Q: What does LDA give for yttrium indium nitride (YInN2) (P4/mmm) (remark: doubtful: it includes the strain energy of another functional's geometry)?
A: The energy relative to the Cmmm order is 36.54 meV/atom.